DFT results

## bare W(110) surface, reaction Hf(OtBu)4 → C16H35HfO4* + H* (by C-H scission; Hf(OtBu)4 = tetrakis(tert-butoxo)hafnium) at a full inhibitor layer of (dimethylamino)trimethylsilane (bound by SiMe3(NMe2) → SiC5H14N* + ½ H2; 2.0 per nm²), less one molecule per cell,, in-plane cell area 1.48 nm²
r2SCAN+rVV10 results
Bader charge of the reacting W atom at the transition state: 0.26 e
Bader charge of the reacting C atom at the transition state: -0.24 e
Bader charge of the reacting H atom at the transition state: -0.16 e